Computed values

crystal, system, functional, remark, result
O-site vacancy at the (100)-plane 180° domain wall in Pca2₁ orthorhombic HfO2, "with the tetragonal pattern reversed and the polar layers in register, charge 0, defect at (0.25, 0.25, 0.25) of the non-polar parent's cell, 4-fold O site, one defect per 51 Å² of wall", HSE06 on r²SCAN+rVV10 geometries, not checked against measurements, defect–domain-wall binding energy (positive = attractive) 0.099 eV; magnitude of the energy change of the defect from one domain to the other 0.001 eV
Mg in place of Ti paired with a vacancy of O at the head-to-tail 90° domain wall on (101) in tetragonal PbTiO3, "charge 0, defect at (0.5, 0.5, 0.5) and (0.5, 0.5, 0) of the non-polar parent's cell, one defect per 89 Å² of wall", r²SCAN+rVV10, not checked against measurements, defect–domain-wall binding energy (positive = attractive) 0.325 eV; magnitude of the energy change of the defect from one domain to the other 0.111 eV
La substituting for Hf paired with an O vacancy at the 180° domain wall on (100) in polar orthorhombic (Pca2₁) Hf0.5Zr0.5O2, "tetragonal pattern of opposite sign on the two sides, aligned polar layers, cation types alternating layer by layer along c, two-site defect carrying charge +1 at (0, 0, 0) and (0.25, -0.25, -0.25) in the high-symmetry nonpolar cell, 3-coordinate O position, 1 defect per 51 Å² of DW", r²SCAN+rVV10, "not checked against measurements; the defect partly reverses its neighbours; the defect changes its form as the wall passes; a layer can be half reversed, so the wall's places are only nominal; the wall doesn't stay at some places; the wall slides freely from some places; uncorrected for its images' field, which can attract the wall", defect–domain-wall binding energy (positive = attractive) 0.806 eV
substitutional strontium at the Hf site in the 180° polarization domain wall lying on (100) in Pca2_1 HfO2, "with the tetragonal pattern reversed and the polar layers in register, charge -2, defect at (0, 0, 0) of the non-polar parent's cell, one defect per 51 Å² of wall", HSE06 on r²SCAN+rVV10 geometries, "not checked against measurements; uncorrected for its images' field, which can attract the wall", defect–domain-wall binding energy (positive = attractive) 0.341 eV; magnitude of the energy change of the defect from one domain to the other 0.004 eV